[r2SCAN ΔSCF on r2SCAN+rVV10 geometries] O-covered Mo(110) (0.50 ML, threefold sites, 2×1), C atom (bonded to 3 H and Ga; one of 2 alike) of intact adsorbed GaMe3, coverage = 0.89/nm2 (remark: its lab check passed, but had no case like this; at best metastable, as a reacted form is lower): carbon 1s electron binding energy below the Fermi level after calibration against a single experimental peak = 283.38 eV
[r2SCAN ΔSCF on r2SCAN+rVV10 geometries] amino-functionalized (001) facet of monoclinic-phase HfO2, carrying 3.8 NH2 bridges and 3.8 OH bridges per nm², C atom (bonded to 2 O and C, and to N of the surface) of intact adsorbed acetic acid, coverage = 0.95/nm2 (remark: its lab check passed, but had no case like this; the surface is metastable, as it has a lower form; at best metastable, as a reacted form is lower; a bond of the surface opens): C 1s core-electron binding energy (CEBE) from the adsorbate-free substrate's vacuum level on a scale anchored to one measured line = 293.59 eV
[r2SCAN ΔSCF on r2SCAN+rVV10 geometries] α-cristobalite SiO2(101) surface with 4.9 single silanol groups per nm², C atom (in C3H9Si; bonded to 3 H and Si; one of 3 alike) of the adsorbed product of the step O-H* + SiMe3Cl → O-SiMe3* + HCl, coverage = 0.61/nm2 (remark: its lab check passed, but had no case like this; the product may have lower forms): C 1s core-electron binding energy (CEBE) from the adsorbate-free substrate's vacuum level on a scale anchored to one measured line = 289.59 eV
[r2SCAN ΔSCF on r2SCAN+rVV10 geometries] bare Cu(111), C atom (bonded to 2 H and 2 C; one of 2 alike) of intact adsorbed BuNH2, coverage 1.14 per nm² (remark: its lab check passed, but had no case like this; the hole is probably overscreened in this small cell): carbon 1s electron binding energy below the Fermi level after calibration against a single experimental peak = 285.10 eV